Formula; Symmetry; Case; Functional; Formation energy [eV/atom]
monoclinic ordered BiTeO3I0.5Br0.5; P2_1/c, no. 14; -; hybrid DFT (HSE06); -1.0
scheelite-type scandium vanadate; I4_1/a, no. 88; -; r2SCAN+rVV10; -3.2
InGaAs2; F-43m; -; hybrid DFT (HSE06); -0.4
rhombohedral SrCu9Al4; R-3m, no. 166; -; DFT (r2SCAN); -0.2
orthorhombic Pr12Ni5Tl; Immm, no. 71; -; DFT (r2SCAN); -0.2
hexagonal InHf2GeTe2; P6_3/mmc, no. 194; -; DFT (r2SCAN); -0.7
LiLa3SnTe3; P21/m; -; r2SCAN+rVV10; -1.5
TaNi2Pd; I4/mmm; -; DFT (r2SCAN); -0.3
monoclinic Cr12As24H; Pm, no. 6; no spin; DFT (r2SCAN); 0.0
trigonal Cs27Ga11Te10; P3, no. 143; -; DFT (r2SCAN); -0.8
monoclinic ordered MgSn0.5Si0.5N2; Pc, no. 7; -; r2SCAN+rVV10; -1.0
Nb3Cu2Tl2; P4/mmm; -; DFT (r2SCAN); 0.1